Simulation summary

1. BiInS3 (Cmc21): LDA atomic volume 25.3 Å3/atom
2. Re3Ru (Imm2, no. 44), -2.4% [001] uniaxial strain: PBEsol atomic volume 14.1 Å3/atom
3. FeCoNi6 (Cmcm, no. 63): r²SCAN atomic volume 10.7 Å3/atom
4. CaAu2Sn7 (I4/mmm, no. 139), +0.75% [001] uniaxial strain: SevenNet-l3i5 (machine-learned potential) atomic volume 26.9 Å3/atom
5. MgCdZn4S6 (Cm, no. 8): HSE06 atomic volume 21.3 Å3/atom
6. Zr2CrMnCo2 (Cmcm, no. 63): PET-OMat-S (machine-learned potential) atomic volume 14.3 Å3/atom
7. Ti4Al3 (P6/mmm), +2% uniaxial strain along [11-20]: EAM (force field) (remark: doubtful: it relaxed to a cell whose proportions differ from the given one's by over 8%) atomic volume 16.9 Å3/atom
8. MgZrNi (P-62m): r²SCAN atomic volume 17.2 Å3/atom
9. Ti2Au3 (Cmcm, no. 63): HSE06 atomic volume 16.8 Å3/atom
10. ScZr2Au3Al3 (Amm2, no. 38): PET-MAD-S 1.6 (machine-learned potential) atomic volume 18.4 Å3/atom
11. AgHgS (Ima2, no. 46): SCAN+rVV10 atomic volume 25.0 Å3/atom
12. BaY2N2 (I4/mmm): SevenNet-l3i5 (machine-learned potential) atomic volume 22.3 Å3/atom